aqueous oxidation of the Ge-Si bond of Ge(SiH3)(OH)2-SiH3 (a cluster model of SiGe) by peracetic acid with HF, extra explicit H2O: 3, etchant: 1 M and preassociated, oxidation: multistep / B3LYP-D4/C-PCM (remark: this method missed its lab check; ωB97M-V's barriers for Ge and SiGe are far above those from measured etch rates) / Gibbs free energy at 25 °C of the upper point relative to the lower point (points taken from the ωB97M-V barrier) 67.4 kJ/mol
the aqueous cleavage of the In-N bond of InCl2(H2O)-NH2 (a cluster model of InN) by HF, 3 further explicit waters, etchant at 1 mol/L, a path on which the metal first binds the new group / B3LYP-D4/C-PCM (remark: this method missed its lab check; the metal has fewer neighbors than in many solids, so may react far more easily than its film; the metal may hold too few waters; ωB97M-V's barriers on metals are below measured ones) / Gibbs free energy at 25 °C of the upper point relative to the lower point (points taken from the ωB97M-V barrier) 59.5 kJ/mol
the aqueous cleavage of the Si-N bond of Si(NH2)3-N(CH3)SiH3 (a cluster model of SiCN) by HF with H3O⁺, 3 further explicit waters, etchant at 1 mol/L, its parts already together, associative path / B3LYP-D4/C-PCM (remark: this method missed its lab check; probably overstates the barrier, as another protonated group would leave first; a lower path may exist; ωB97M-V's Si-N barriers are far below those from measured etch rates) / Gibbs free energy at 25 °C of the upper point relative to the lower point (points taken from the ωB97M-V barrier) 39.2 kJ/mol
the aqueous cleavage of the Ge-Ge bond of GeH(GeH3)2-GeH3 (a cluster model of germanium) by HF2⁻, 3 further explicit waters, etchant at 1 mol/L, direct path with no adduct / B3LYP-D4/C-PCM (remark: this method missed its lab check; ωB97M-V's barriers for Ge and SiGe are far above those from measured etch rates) / Gibbs free energy at 25 °C of the upper point relative to the lower point (points taken from the ωB97M-V barrier) 177.8 kJ/mol
the aqueous cleavage of the Si-O bond of Si(OH)2-O in the ring Si(OH)2O(SiH2O)4 (a cluster model of SiO2) by OH⁻, 3 further explicit waters, etchant at 1 mol/L, associative path / B3LYP-D4/C-PCM (remark: this method missed its lab check) / Gibbs free energy at 25 °C of the upper point relative to the lower point (points taken from the ωB97M-V barrier) 80.0 kJ/mol
aqueous SiH(GeH$_3$)$_2$-GeH$_3$ + HF$_2$⁻ reaction (Si–Ge cleavage, SiGe cluster model), associative pathway, 3 additional explicit waters, etchant concentration 1 mol/L / B3LYP-D4/C-PCM (remark: this method missed its lab check; rough, as its top isn't a saddle; ωB97M-V's barriers for Ge and SiGe are far above those from measured etch rates) / Gibbs free energy at 25 °C of the upper point relative to the lower point (points taken from the ωB97M-V barrier) 112.8 kJ/mol
aqueous SiF$_3$-GeH$_3$ + HF$_2$⁻ reaction (Si–Ge cleavage, SiGe cluster model), associative pathway, 3 additional explicit waters, etchant concentration 1 mol/L / B3LYP-D4/C-PCM (remark: this method missed its lab check; ωB97M-V's barriers for Ge and SiGe are far above those from measured etch rates) / Gibbs free energy at 25 °C of the upper point relative to the lower point (points taken from the ωB97M-V barrier) 55.5 kJ/mol
the aqueous cleavage of the Si-O bond of SiH2(OSiH3)-OSiH3 (a cluster model of hydrogen silsesquioxane) by water (helped by H3PO4), 3 further explicit waters, etchant at 1 mol/L, associative path / B3LYP-D4/C-PCM (remark: this method missed its lab check) / Gibbs free energy at 25 °C of the upper point relative to the lower point (points taken from the ωB97M-V barrier) 79.9 kJ/mol
aqueous GeH$_3$-SnH$_3$ + HF$_2$⁻ reaction (Ge–Sn cleavage, GeSn cluster model), explicit solvation by 3 extra waters, 1 molar etchant, direct channel, not via an adduct / B3LYP-D4/C-PCM (remark: this method missed its lab check) / Gibbs free energy at 25 °C of the upper point relative to the lower point (points taken from the ωB97M-V barrier) 134.7 kJ/mol
the aqueous cleavage of the Si-C bond of Si(CH2SiH3)2F-CH2SiH3 (a cluster model of SiC or SiCO) by F⁻, 3 further explicit waters, etchant at 1 mol/L, associative path / B3LYP-D4/C-PCM (remark: this method missed its lab check) / Gibbs free energy at 25 °C of the upper point relative to the lower point (points taken from the ωB97M-V barrier) 184.7 kJ/mol
aqueous cleavage of the Hf-O bond of Hf(OH)3-OY(OH)2(H2O) (a cluster model of doped or mixed HfO2) by F⁻, 3 additional explicit H₂O, etchant at 1 mol L⁻¹, path starting with binding of the new group at the metal center / B3LYP-D4/C-PCM (remark: this method missed its lab check; the metal has fewer neighbors than in many solids, so may react far more easily than its film; the metal may hold too few waters; ωB97M-V's barriers on metals are below measured ones; forms with a further bridge, which can be much lower, were left out) / Gibbs free energy at 25 °C of the upper point relative to the lower point (points taken from the ωB97M-V barrier) 45.2 kJ/mol
aqueous cleavage of the Si-Si bond of SiH2(OH)-SiH2BH3⁻ (a cluster model of boron-doped silicon) by HF, associative pathway, 3 additional explicit waters, etchant concentration 1 mol/L / B3LYP-D4/C-PCM (remark: this method missed its lab check) / Gibbs free energy at 25 °C of the upper point relative to the lower point (points taken from the ωB97M-V barrier) 152.1 kJ/mol
aqueous cleavage of the Sn-O bond of Sn(OH)3-OIn(OH)2(H2O) (a cluster model of an oxide of In, Ga, Zn or Sn, such as IGZO or ITO) by oxalic acid, 3 additional explicit H₂O, etchant at 1 mol L⁻¹, path starting with binding of the new group at the metal center / B3LYP-D4/C-PCM (remark: this method missed its lab check; the metal has fewer neighbors than in many solids, so may react far more easily than its film; the metal may hold too few waters; ωB97M-V's barriers on metals are below measured ones; forms with a further bridge, which can be much lower, were left out) / Gibbs free energy at 25 °C of the upper point relative to the lower point (points taken from the ωB97M-V barrier) 62.4 kJ/mol
the aqueous oxidation of the Si-Si bond of SiF3-Si(SiH3)3 (a cluster model of silicon) by H2O2, 3 further explicit waters, etchant at 1 mol/L, multistep oxidation / B3LYP-D4/C-PCM (remark: this method missed its lab check) / Gibbs free energy at 25 °C of the upper point relative to the lower point (points taken from the ωB97M-V barrier) 43.9 kJ/mol
aqueous cleavage of the Sn-O bond of Sn(OH)3-OSn(OH)2CH3 (a cluster model of a tin-oxo resist) by HF with H3O⁺, via initial addition of the incoming ligand to the metal, 1 M etchant as a preformed complex, 3 added explicit waters / B3LYP-D4/C-PCM (remark: this method missed its lab check; the metal has fewer neighbors than in many solids, so may react far more easily than its film; the metal may hold too few waters; ωB97M-V's barriers on metals are below measured ones; forms with a further bridge, which can be much lower, were left out) / Gibbs free energy at 25 °C of the upper point relative to the lower point (points taken from the ωB97M-V barrier) 41.8 kJ/mol
Si–N bond cleavage in Si(NH$_2$)$_3$-N(CH$_3$)$_2$ (a cluster model of SiCN) by HF together with H$_3$O⁺ in aqueous solution, explicit solvation by 3 extra waters, 1 molar etchant in preassociated form, associative channel / B3LYP-D4/C-PCM (remark: this method missed its lab check; probably overstates the barrier, as another protonated group would leave first; ωB97M-V's Si-N barriers are far below those from measured etch rates) / Gibbs free energy at 25 °C of the upper point relative to the lower point (points taken from the ωB97M-V barrier) 31.6 kJ/mol